A Ga atom (bonded to 4 O; 3.65 Å from the defect) at an O vacancy (charge +2; the missing O was bonded to 2 Ga; nearest metals Ga at 2.7 Å, Ga at 2.7 Å, Ga at 2.9 Å, Ga at 2.9 Å and Ga at 3.4 Å) in amorphous In-Ga oxide (In:Ga = 1:5) was studied in DFT (r2SCAN) (remark: not checked against measurements; a learned potential made the glass; includes a lasting rearrangement of the glass; without the cell's charged background, about 0.2 eV higher per unit of positive charge; with the core hole its sign may differ), where its Ga 1s XPS binding energy shift (initial-state approximation) referenced to the mean of all Ga sites in the defect-free film equals -0.27 eV and its ΔE_B(Ga 1s, initial state) with respect to the same site in the defect-free cell equals -0.36 eV.